{"compound": "4H-carborundum", "space_group": "P63mc, hexagonal", "system": "pair made of vanadium on the Si site and an interstitial H atom, 4H polytype, charge +1, spin 1/2, on the quasi-cubic site of Si, about C1 symmetry, nucleus: H with 1 C at 1.09 Å and 1 V at 1.85 Å, part of the defect, 1.85 Å from the atom with the most spin", "method": "hybrid DFT (HSE06)", "weakest principal component of the ¹H hyperfine interaction [MHz]": -17.9, "intermediate-magnitude principal value of the ¹H hyperfine tensor [MHz]": 19.8, "largest-magnitude principal value of the ¹H hyperfine tensor [MHz]": -20.1}
{"compound": "germanium (Ge)", "system": "Sn_Ge–H_i center, at the measured lattice, charge 0, spin 1/2, about C3v symmetry, nucleus: H with 1 Ge at 1.64 Å, part of the defect, 4.48 Å from the atom with the most spin", "method": "hybrid DFT (HSE06)", "remark": "this charge is never the stable one; sensitive to the k-mesh", "weakest principal component of the ¹H hyperfine interaction [MHz]": 304, "intermediate-magnitude principal value of the ¹H hyperfine tensor [MHz]": 305, "largest-magnitude principal value of the ¹H hyperfine tensor [MHz]": 305}